r²SCAN+rVV10 run on MoPt2 (#71) finished: plasma frequency along a = 8.01 eV, plasma frequency along b = 5.17 eV, plasma frequency along c = 4.41 eV, highest plasma frequency of any direction = 8.01 eV
r²SCAN with independent particles and HSE06's gap run on LuYO2(O2) (Cm), gap: HSE06, wavelength: 589, thickness: 500 finished: spread of the onset of absorption between polarisations = 0.11 eV, absorption coefficient at 589 nm = 0.00 per μm, limiting solar efficiency of a film 500 nm thick = 0.0 %, electronic permittivity by independent particles = 3.65, Abbe number = 52.7
HSE06 run on NdCu3S3 (P-31m) finished: energy of formation = -1.04 eV per atom
r²SCAN, with independent particles run on Ti2SiN (#194) finished: film's extinction coefficient k at 365 nm = 2.73, film's refractive index n at 365 nm = 2.29
r2SCAN run on Ca3Au7Sn2Ge2 (Imm2) finished: volume = 21.1 Å³ per atom
r²SCAN+rVV10 run on Y2Zn2Te (#187), (10-13) face finished: surface energy = 1.16 J/m²
PBEsol run on Mo5Ge3 (#140), (110) face finished: work function = 4.73 eV
r2SCAN run on MoAl4 (#65) finished: volume = 17.5 Å³ per atom
TASK run on SrZn2As2 (P-3m1) finished: calculated band gap = 1.18 eV
HSE06+D3 run on Y2SeS2 (#71) finished: volume = 26.3 Å³ per atom
r²SCAN+U run on MnV2O5 (#63) finished: bulk modulus = 106 GPa
HSE06 run on chalcopyrite silver aluminium sulfide (#122) finished: calculated least direct gap = 3.17 eV [measured: band gap 3.13 eV (chalcopyrite)]
r²SCAN+rVV10 run on Ca2Bi (#139), (110) face finished: surface energy = 0.69 J/m²
HSE06 run on CaCd2Se3 (Imm2) finished: calculated band gap = 2.38 eV
r2SCAN run on Mg2Cu3Zn (#194) finished: net moment = 0.00 μB per atom
r2SCAN run on zinc blende boron nitride finished: energy of formation = -1.32 eV per atom [measured: formation enthalpy -266.1 kJ/mol, or -1.379 eV/atom (cubic (c-BN), 298 K)]